At the r²SCAN level, Ca3 Cu1 Ni3 (#63) shows a CIELAB lightness of 77, a CIELAB a* of 0.00, a b* value of 1 and a CIELAB chroma of 1.
According to r²SCAN, Mo6 Nb1 W1 (#123) has a CIELAB lightness of 81, a CIELAB a* of 1, a b* value of -1 and a CIELAB chroma of 1.
According to r²SCAN, Y2RuGa4Ge2 (I4/mmm) has a CIELAB lightness of 74, a CIELAB a* of 1, a b* value of 3 and a CIELAB chroma of 4.
According to r²SCAN, Ba1 P2 Pt2 (#139) has a CIELAB lightness of 76, a CIELAB a* of -1, a b* value of 8 and a CIELAB chroma of 8.
At the r²SCAN level, Au6 Ca1 In5 (#12) shows a CIELAB lightness of 89, a CIELAB a* of 0.00, a b* value of 2 and a CIELAB chroma of 2.
At the r²SCAN level, Al8 Co1 Hf2 (#123) shows a CIELAB lightness of 76, a CIELAB a* of 3, a b* value of 0.00 and a CIELAB chroma of 3.
At the r²SCAN level, Co2NiInC (P4/mmm) shows a CIELAB lightness of 72, a CIELAB a* of 0.00, a b* value of 10 and a CIELAB chroma of 10.
According to r²SCAN, ScHfIr (Pnma) has a CIELAB lightness of 74, a CIELAB a* of 1, a b* value of 4 and a CIELAB chroma of 4.
According to r²SCAN, Ti6NbIr5 (Immm) has a CIELAB lightness of 82, a CIELAB a* of -2, a b* value of 7 and a CIELAB chroma of 7.
According to r²SCAN, Ag5 In7 Sr1 (#44) has a CIELAB lightness of 89, a CIELAB a* of 0.00, a b* value of 1 and a CIELAB chroma of 1.
At the r2SCAN+rVV10 level, Ag1 Ba1 Bi2 Pt1 (#129) shows a CIELAB lightness of 71, a CIELAB a* of -2, a b* value of -1 and a CIELAB chroma of 2.
At the r²SCAN level, Au2 Cu4 Ga1 (#65) shows a CIELAB lightness of 85, a CIELAB a* of 4, a b* value of 7 and a CIELAB chroma of 8.